DFT results

| formula | case | functional | remark | result |
|---|---|---|---|---|
| unsupported (101) nanosheet comprising 8 cationic layers of orthorhombic Pca21-ZrO2 | c as polar axis, peroxo groups on both surfaces from 1 additional O per 37 Å² on each | HSE06 on r2SCAN+rVV10 geometries | not checked against measurements; it may have no barrier to the lower form; only metastable; the k-mesh can miss a band edge | χ (bulk CBM, P⁺ surface) 0.97 eV; bulk-based EA of the negatively polarized surface 4.06 eV |
| freestanding (110)-oriented tetragonal Hf0.5Zr0.5O2 (P42/nmc) thin film with a thickness of 6 cation layers | indexing cell 3.6 × 3.6 × 5.2 Å, Hf–Zr alternating-plane order, faces terminated with 1 × (2 N in place of 3 O) each per 26 Å² cell | HSE06 on r2SCAN+rVV10 geometries | not checked against measurements; it may have no barrier to the lower form; only metastable; the k-mesh can miss a band edge | electron affinity from the bulk band edge for the surface with the higher vacuum level 3.17 eV; bulk-referenced electron affinity (lower-vacuum-level side) 1.43 eV |
| unsupported monoclinic θ-Al2O3(001) film (C2/m, 6 cation layers) | pristine surface, indexed using lattice parameters 11.8, 2.9 and 5.6 Å | HSE06 on r2SCAN+rVV10 geometries | not checked against measurements; the k-mesh can miss a band edge | E_ea relative to the bulk conduction-band edge (mean of both sides) 4.34 eV |
| 6-cation-layer (0001) free-standing slab of La2O3 in the hexagonal P-3m1 phase | indexed with a = 3.9 Å, b = 3.9 Å, c = 6.1 Å, (2×2) surface cell, unpassivated | one-shot HSE06 on r2SCAN+rVV10 orbitals and geometries | not checked against measurements; the k-mesh can miss a band edge | E_ea relative to the bulk conduction-band edge (mean of both sides) 0.90 eV |